vdW-DF-C09 run on tetragonal lanthanum orthovanadate, Cu_V, 1 of 6 replaced (remark: doubtful: it includes the strain energy of another functional's geometry) finished: energy of substitution = 11.91 eV
PET-OMat-S+D3(BJ) (machine-learned potential) run on Ruddlesden–Popper Sr3Ti2O7 (I4/mmm, No. 139), Zr_Ti, 1 of 8 replaced finished: energy of substitution = -0.30 eV
GW (G0W0 from r2SCAN) run on HgTeSe2 (C2/m, No. 12) finished: calculated minimum direct band gap = 1.183 eV
PET-OMat-S (machine-learned potential) run on Ni6V6O19Cl2 (P1, No. 1), middle pair (remark: doubtful: the cells may differ in a second way, such as a distortion that only some of them made, so their differences needn't come from the stated change) finished: pair interaction energy (negative = attractive) = 0.008 eV
HSE03 run on In6GaAs3Sb4 (P1, No. 1) finished: calculated gap between the highest occupied and lowest unoccupied levels = 0.000 eV
DFT-PBEsol run on Cd4Hg6Se4TeS5 (Pm, No. 6) finished: ρ = 6.824 g/cc, mean nearest-neighbor separation = 2.575 Å, length of lattice vector a = 7.397 Å, lattice parameter b = 4.261 Å, lattice constant c = 17.60 Å, β angle of the conventional unit cell = 98.07 deg
rMS-RPBEl run on Mg2B(010) (C2/m, No. 12), 9.4-Å-thick slab finished: work function φ = 3.58 eV
DFT-HSE06 run on Ca2Ni3AgSb4 (P-4m2) finished: density of states within about 0.4 eV of the Fermi energy = 0.359 states/eV per atom
DFT-HSE06 run on Cs2CaH4 (I4/mmm, No. 139) finished: calculated widest DOS gap near the Fermi level EF = 4.072 eV, calculated gap between the highest occupied and lowest unoccupied levels = 4.072 eV
r2SCAN+SOC run on Sr4Au2N (I4/mmm) finished: density of states within about 0.2 eV of the Fermi energy = 0.478 states/eV per atom
PBEsol+DMFT run on IrCo3Ni (Cm) finished: largest long-lived d-shell local moment in the paramagnetic state = 1.022 Bohr magnetons, largest unscreened (instantaneous) d-shell local moment = 1.691 Bohr magnetons, ratio of the quasiparticle effective mass to the band mass = 2.344
mBEEF run on BiSeBr, neutral Se vacancy in a sheet, 36-atom cell (remark: doubtful) finished: electron affinity = 5.04 eV